First-principles data

Task: estimate the r2SCAN result for monoclinic K₃Si₃B₂O₁₀Br (space group C2).
Answer: magnetic moment 0.00 μ_B/atom